{"formula": "xenon", "sg": "Im-3m", "case": "[001], [110] shear strain component = +3.6%", "xc": "HSE06+D3", "calculated lowest direct bandgap [eV]": 7.340, "strain energy [meV per atom]": 0.490, "τ_shear [GPa]": 0.058, "measured": "unstrained Xe (fcc, Fm-3m): band gap = 9.3 eV"}